DFT results

Q: What does PBEsol give for Zn-doped polar orthorhombic Hf0.5Zr0.5O2 (Pca2₁) with Zn on 3.12% of cation sites and charge-compensating vacancies on 1.56% of O sites (0 GPa, Zr16Hf15ZnO63 quasirandom supercell, single configuration) (remark: not checked against measurements)?
A: The K_VRH is 204 GPa and the Hill average of the shear modulus, μ_H is 100 GPa.

Q: What does HSE06 give for Sc-doped polar orthorhombic ZrO2 (Pca2₁) with Sc on 18.8% of cation sites and charge-compensating vacancies on 4.69% of O sites (0 GPa, Zr26Sc6O61 quasirandom supercell, single configuration) (remark: not checked against measurements; the polar phase is strongly distorted; a more distorted form of the stress-free polar phase is lower)?
A: The K_VRH is 167 GPa and the Hill average of the shear modulus, μ_H is 68 GPa.

Q: What does HSE06 give for Ti-substituted Pca2₁ HfO2, 3.12% of cation sites (0 GPa, Hf31TiO64 quasirandom supercell, single configuration) (remark: not checked against measurements)?
A: The K_VRH is 202 GPa and the Hill average of the shear modulus, μ_H is 115 GPa.

Task: estimate the r2SCAN result for Be-doped polar orthorhombic Hf0.5Zr0.5O2 (Pca2₁) with Be on 6.25% of cation sites and charge-compensating vacancies on 3.12% of O sites (0 GPa, Hf15Zr15Be2O62 quasirandom supercell, single configuration) (remark: not checked against measurements).
Answer: K_VRH 198 GPa and Hill average of the shear modulus, μ_H 90 GPa

Q: What does PBEsol give for Yb-doped polar orthorhombic HfO2 (Pca2₁) with Yb on 18.8% of cation sites and charge-compensating vacancies on 4.69% of O sites (0 GPa, Hf26Yb6O61 quasirandom supercell, single configuration) (remark: not checked against measurements; the polar phase is strongly distorted; a more distorted form of the stress-free polar phase is lower)?
A: The K_VRH is 201 GPa and the Hill average of the shear modulus, μ_H is 82 GPa.

Task: estimate the PBEsol result for polar orthorhombic (Pca21) HfO2 with Pb on 6.25% of the cation sites and compensating vacancies on 3.12% of the O sites (stress-free, one quasi-random Hf30Pb2O62 cell) (remark: not checked against measurements).
Answer: K_VRH 188 GPa and Hill average of the shear modulus, μ_H 99 GPa

Q: What does r2SCAN+rVV10 give for Si:ZrO2, monoclinic P21/c, with Si on 6.25% of cation sites and uncompensated V_O on 1.56% of O sites (0 GPa, Zr30Si2O63 quasirandom supercell, single configuration) (remark: not checked against measurements)?
A: The K_VRH is 199 GPa and the Hill average of the shear modulus, μ_H is 86 GPa.

Task: estimate the r2SCAN+rVV10 result for monoclinic (P21/c) HfO2 with Ti on 6.25% of the cation sites (stress-free, one quasi-random Hf30Ti2O64 cell) (remark: not checked against measurements).
Answer: K_VRH 190 GPa and Hill average of the shear modulus, μ_H 102 GPa

Task: estimate the HSE06 result for Pca2₁ Hf0.5Zr0.5O2 with Gd on 3.12% and Ta on 3.12% of the cation sites (0 GPa, Hf15Zr15GdTaO64 quasirandom supercell, single configuration) (remark: not checked against measurements).
Answer: K_VRH 208 GPa and Hill average of the shear modulus, μ_H 111 GPa

Q: What does HSE06 give for La–Sc co-doped polar o-phase Hf0.5Zr0.5O2 (Pca2_1) with La on 6.25% and Sc on 6.25% of cation sites, compensated by vacancies on 3.12% of O sites (0 GPa, Hf14Zr14La2Sc2O62 quasirandom supercell, single configuration) (remark: not checked against measurements; the polar phase is strongly distorted)?
A: The K_VRH is 193 GPa and the Hill average of the shear modulus, μ_H is 86 GPa.

Task: estimate the LDA result for orthorhombic (oIII, Pca2_1) Hf0.25Zr0.75O2 with 3.12% of its oxygen sites left vacant without charge compensation (0 GPa, Zr24Hf8O62 quasirandom supercell, single configuration) (remark: not checked against measurements).
Answer: K_VRH 215 GPa and Hill average of the shear modulus, μ_H 108 GPa

Task: estimate the PBEsol result for Mo-substituted orthorhombic Pca2_1 ZrO2 (Mo on 12.5% of cation sites) compensated by vacancies on 6.25% of cation sites (0 GPa, Zr26Mo4O64 quasirandom supercell, single configuration) (remark: not checked against measurements; uncertain, as one strain is very soft).
Answer: K_VRH 140 GPa and Hill average of the shear modulus, μ_H 65 GPa

Q: What does r2SCAN+rVV10 give for Ce-substituted ZrO2 with the tetragonal P42/nmc structure and an Ce cation fraction of 18.8% (0 GPa, Zr26Ce6O64 quasirandom supercell, single configuration) (remark: not checked against measurements)?
A: The K_VRH is 183 GPa and the Hill average of the shear modulus, μ_H is 71 GPa.

Q: What does PBEsol give for Al-doped polar orthorhombic HfO2 (Pca2₁) with Al on 6.25% of cation sites and charge-compensating vacancies on 1.56% of O sites (0 GPa, Hf30Al2O63 quasirandom supercell, single configuration) (remark: not checked against measurements)?
A: The K_VRH is 196 GPa and the Hill average of the shear modulus, μ_H is 89 GPa.

Q: What does LDA give for polar orthorhombic (Pca21) Hf0.25Zr0.75O2 with Ce on 6.25% of the cation sites (stress-free, one quasi-random Zr23Hf7Ce2O64 cell) (remark: not checked against measurements)?
A: The K_VRH is 225 GPa and the Hill average of the shear modulus, μ_H is 107 GPa.

Task: estimate the HSE06 result for La-doped polar orthorhombic HfO2 (Pca2₁) with La on 18.8% of cation sites and charge-compensating vacancies on 4.69% of O sites (0 GPa, Hf26La6O61 quasirandom supercell, single configuration) (remark: not checked against measurements; the polar phase is strongly distorted).
Answer: K_VRH 182 GPa and Hill average of the shear modulus, μ_H 84 GPa

Task: estimate the r2SCAN+rVV10 result for monoclinic (P21/c) ZrO2 with Nb on 3.12% of the cation sites and N on 1.56% of the anion sites (stress-free, one quasi-random Zr31NbO63N cell) (remark: not checked against measurements).
Answer: K_VRH 173 GPa and Hill average of the shear modulus, μ_H 93 GPa

Q: What does LDA give for Al–Gd co-doped polar o-phase ZrO2 (Pca2_1) with Al on 6.25% and Gd on 6.25% of cation sites, compensated by vacancies on 3.12% of O sites (0 GPa, Zr28Al2Gd2O62 quasirandom supercell, single configuration) (remark: not checked against measurements; a more distorted form of the stress-free polar phase is lower)?
A: The K_VRH is 199 GPa and the Hill average of the shear modulus, μ_H is 85 GPa.

Q: What does r2SCAN+rVV10 give for V:ZrO2, monoclinic P21/c, with V on 12.5% and compensating vacancies on 3.12% of the cation sites (0 GPa, Zr27V4O64 quasirandom supercell, single configuration) (remark: not checked against measurements)?
A: The K_VRH is 186 GPa and the Hill average of the shear modulus, μ_H is 76 GPa.

Task: estimate the r2SCAN result for Al–Si co-doped polar o-phase HfO2 (Pca2_1) with Al on 12.5% and Si on 6.25% of cation sites, compensated by vacancies on 3.12% of O sites (0 GPa, Hf26Al4Si2O62 quasirandom supercell, single configuration) (remark: not checked against measurements; uncertain, as one strain is very soft).
Answer: K_VRH 178 GPa and Hill average of the shear modulus, μ_H 76 GPa

Q: What does r2SCAN+rVV10 give for Sn:Hf0.5Zr0.5O2, monoclinic P21/c, with Sn on 6.25% of cation sites and uncompensated V_O on 1.56% of O sites (0 GPa, Hf15Zr15Sn2O63 quasirandom supercell, single configuration) (remark: not checked against measurements)?
A: The K_VRH is 164 GPa and the Hill average of the shear modulus, μ_H is 92 GPa.

Q: What does PBEsol give for polar orthorhombic (Pca21) ZrO2 with Y on 6.25% of the cation sites, Si on 3.12% of the cation sites and compensating vacancies on 1.56% of the O sites (stress-free, one quasi-random Zr29Y2SiO63 cell) (remark: not checked against measurements)?
A: The K_VRH is 193 GPa and the Hill average of the shear modulus, μ_H is 85 GPa.

Task: estimate the PBEsol result for Pca21-phase Hf0.5Zr0.5O2 with magnesium on 3.12% of its cation sites, 1.56% of its O sites vacant to compensate and a further 3.12% vacant without compensation (0 GPa, Zr16Hf15MgO61 quasirandom supercell, single configuration) (remark: not checked against measurements).
Answer: K_VRH 200 GPa and Hill average of the shear modulus, μ_H 96 GPa

Task: estimate the HSE06 result for polar orthorhombic (Pca21) Hf0.5Zr0.5O2 with Sb on 12.5% of the cation sites and compensating vacancies on 3.12% of the O sites (stress-free, one quasi-random Hf14Zr14Sb4O62 cell) (remark: not checked against measurements; uncertain, as one strain is very soft).
Answer: K_VRH 147 GPa and Hill average of the shear modulus, μ_H 74 GPa